Crystal	Case	Functional	Result
gaseous LaCl2(SMe)⁺	doublet, rearranged, cation of: dichloro(methanethiolato)lanthanum	ωB97X-D3(BJ)	minimum La-Cl distance 2.522 Å; d(La–S) 2.911 Å
gaseous LaCl2(SH)⁺	doublet, cation of: dichloro(sulfanyl)lanthanum	ωB97X-D3(BJ)	shortest centre–ligand La–Cl bond distance 2.504 Å; maximum La–Cl distance (central atom to ligand) 2.562 Å; d(La–S) 2.852 Å; angle Cl-La-Cl 108 °; min ∠Cl-La-S 65 °; maximum bond angle θ(Cl-La-S) 99 °